First-principles data

AlB2P3 in P3m1, (11-20) surface, 3.4 Å film; DFT (PBE); surface energy: 0.6 J/m2
rubidium thallium oxide RbTlO in P4/nmm, no. 129, (100) slab, t_film = 12.7 Å; DFT (PBE) (remark: doubtful: it includes the strain energy of another functional's geometry); surface energy: 0.2 J/m2
TiHfCN in R3m, (11-20) surface, 4.7 Å film; r2SCAN meta-GGA (remark: doubtful: it includes the strain energy of another functional's geometry); surface energy: 3.5 J/m2
lithium osmate (LiOsO₃) in R3̄c, no. 167, (112̄0) slab, t_film = 7.6 Å; r2SCAN+rVV10; surface energy: 1.7 J/m2
gallium aluminum arsenide Ga₃AlAs₄ in Cm, no. 8, (010) slab, t_film = 4.1 Å; MACE-MPA-0 (machine-learned potential); surface energy: 0.6 J/m2
NiAl3 in P21/m, (010) surface, 7.2 Å film; DFT (PBEsol); surface energy: 1.4 J/m2
gamma-TiCu in P4/nmm, (001) surface, 5.9 Å film; DFT (PBE); surface energy: 2.7 J/m2
hexagonal iron germanide, (101̄0) slab, t_film = 5.7 Å; DFT-LDA (remark: doubtful: it includes the strain energy of another functional's geometry); surface energy: 2.2 J/m2
stannic oxide (SnO₂) in P4₂/nmc, no. 137, (100) slab, t_film = 7.2 Å; RPBE (remark: doubtful: it includes the strain energy of another functional's geometry); surface energy: 0.6 J/m2
Ta₂GeTe in Imm2, no. 44, (010) slab, t_film = 7.2 Å; DFT (PBEsol); surface energy: 2.0 J/m2
silicon dioxide (SiO₂) in Pna2₁, no. 33, (100) slab, t_film = 10.2 Å; DFT (PBEsol); surface energy: 2.0 J/m2 [experiment: SiO2 (amorphous, fused silica): mean surface energy = 0.3 J/m² (approximate, solid-vapour)]
indium aluminum nitride InAlN₂ in P3m1, no. 156, (112̄0) slab, t_film = 6.6 Å; PET-MAD-S 1.6 (machine-learned potential); surface energy: 1.6 J/m2
altaite (lead(II) telluride), (001) slab, t_film = 16.1 Å; MACE-MPA-0 (machine-learned potential); surface energy: 0.2 J/m2
Li-Pd-Ag-In compound LiPdAgIn in F4̄3m, no. 216, (110) slab, t_film = 9.0 Å; DFT (PBEsol); surface energy: 1.1 J/m2
barium lead hydride BaPbH₆ in R3̄m, no. 166, (112̄0) slab, t_film = 7.2 Å; DFT (PBEsol); surface energy: 0.2 J/m2
zirconium dioxide (ZrO₂) in P4₂/nmc, no. 137, (100) slab, t_film = 9.0 Å; rSCAN (remark: doubtful: it includes the strain energy of another functional's geometry); surface energy: 1.6 J/m2 [experiment: ZrO2 (tetragonal, P42/nmc): mean surface energy = 0.9 J/m² (nanostructure, surface enthalpy, nanocrystalline samples, area from XRD crystallite size, oxide melt solution calorimetry)]
GaBNSb in P3m1, no. 156, (112̄0) slab, t_film = 6.9 Å; DFT (PBEsol); surface energy: 0.2 J/m2
wurtzite CdTe in P63mc, (11-20) surface, 11.5 Å film; optB88-vdW; surface energy: 0.3 J/m2
Ti-Nb-Ru-Al compound TiNbRu₄Al₂ in R3̄m, no. 166, (101̄0) slab, t_film = 3.8 Å; PET-OMat-S (machine-learned potential); surface energy: 2.6 J/m2
C14 Al₂Hf in P6₃/mmc, no. 194, (101̄0) slab, t_film = 13.6 Å; r2SCAN+D3(BJ); surface energy: 2.1 J/m2
hexagonal silver(I) oxide, (112̄0) slab, t_film = 7.7 Å; LDA (VWN) (remark: doubtful: it includes the strain energy of another functional's geometry); surface energy: 1.3 J/m2
Al₃Ga₂P₂As₃ in Cm, no. 8, (010) slab, t_film = 5.9 Å; DFT (PBEsol); surface energy: 0.9 J/m2
Ga₃As₂Sb in I4̄m2, no. 119, (100) slab, t_film = 6.3 Å; BLYP (remark: doubtful: it includes the strain energy of another functional's geometry); surface energy: 0.4 J/m2
molybdenum (Mo) in Im3̄m, no. 229, (110) slab, t_film = 11.1 Å; r2SCAN+D3(BJ)-ATM+SOC; surface energy: 3.4 J/m2 [experiment: Mo (Im-3m): mean surface energy = 1.96 J/m² (solid-vapor, at the melting point)]